First-principles data

* Ir(CO)(a) → Ir(a) + CO(a) on the (100) face of iridium: rev-vdW-DF2 (remark: this method missed its lab check) activation barrier from the adsorbed reactant 0.49 eV
* reaction Rh(C2H4)2(Cp)* → Rh(cyclo[CCHCHCHCH])(C2H4)2* + H* on Rh(211) precovered with 11.2 H per nm², supercell area of 1.78 nm²: r2SCAN+rVV10//rev-vdW-DF2 (remark: the same calculation in rev-vdW-DF2 missed its lab check on clean surfaces' barriers; an adsorbate's ring lies on the surface, and has nearly left its metal; an adsorbed state may be short-lived; the slab's lower magnetic state isn't used) activation barrier from the adsorbed reactant 0.71 eV
* reaction MoCp2Cl2* → Mo(cyclo[CCHCHCHCH])CpCl2* + H* on Mo(110) precovered with 24.0 B per nm², supercell area of 1.75 nm²: optB88-vdW//rev-vdW-DF2 (remark: the same calculation in rev-vdW-DF2 missed its lab check on clean surfaces' barriers; the barrier may be too high, as the path starts above the reactants' lowest state; the search may have missed a lower arrangement of the layer; further bonds break past the saddle) activation barrier from the adsorbed reactant 1.50 eV, energy of the transition state relative to the gas-phase reactant -0.63 eV
* the reaction SiN(C(CH3)(NCH(CH3)2))(CH(CH3)2)* → iPr-amd* + Si* on Co/Si-terminated CoSi2(110), iPr-amd: N,N'-diisopropylacetamidinate: r2SCAN+rVV10//rev-vdW-DF2 (remark: the same calculation in rev-vdW-DF2 missed its lab check) activation barrier from the adsorbed reactant 1.10 eV
* dissociation SiH3N(CH3)2* → N(CH3)2* + SiH3* on the Si-terminated RhSi(011) surface (MnP structure, axis setting b < a < c) precovered with 12.6 Si atoms per nm², supercell area of 1.58 nm²: RPBE//rev-vdW-DF2 (remark: the surface itself rearranges; the search may have missed a lower arrangement of the layer; DFT didn't follow the whole path; the reactant is unbound in this method, so this means little) activation barrier from the adsorbed reactant 0.45 eV
* breakdown of Ti(C6H6)2(NH3) already adsorbed on N/Ti-terminated TiN(100) into Ti(C6H6)(NH3)* and C6H6*: r2SCAN+rVV10//rev-vdW-DF2 (remark: the same calculation in rev-vdW-DF2 missed its lab check; the path may rise further; only an estimate, as no saddle converged) activation barrier from the adsorbed reactant 0.77 eV
* (CH3)2NNH2(a) → CH3N(CH2)NH2(a) + H(a) on the Ru(0001) surface with a preadsorbed fluorine density of 11.8 atoms/nm², supercell area of 1.02 nm²: rev-vdW-DF2 (remark: this method missed its lab check on clean surfaces' barriers; the barrier may be too high, as the path starts above the reactants' lowest state) activation barrier from the adsorbed reactant 0.84 eV, energy of the transition state less that on the clean surface, both relative to the gas -0.11 eV
* transformation of surface-bound Hf(NH3)I2 into surface-bound Hf(NH2)(HI)I on the hafnium/nitrogen-terminated (100) face of HfN: r2SCAN+rVV10//rev-vdW-DF2 (remark: the same calculation in rev-vdW-DF2 missed its lab check; only an estimate, as no saddle converged) activation barrier from the adsorbed reactant 1.67 eV